DFT results

formula; space group; system; functional; result
orthorhombic Sr2SnS3; Immm; holes; r2SCAN+SOC; "Seebeck coefficient α for a doping density of 1e+18/cm³ at 300 K 626 μV/K; Seebeck coefficient α for a doping density of 1e+19/cm³ at 300 K 428 μV/K; Seebeck coefficient α for a doping density of 1e+20/cm³ at 300 K 233 μV/K; Seebeck coefficient α for a doping density of 1e+21/cm³ at 300 K 58 μV/K"
hexagonal Zr6CoAs2; P-62m; -; r2SCAN; "λ 0.52; relative contribution of the three lowest phonon branches to λ 30 %; superconducting T_c 1.5 K; anisotropic T_c 1.6 K; McMillan T_c 1.7 K; Allen-Dynes superconducting critical temperature 1.7 K"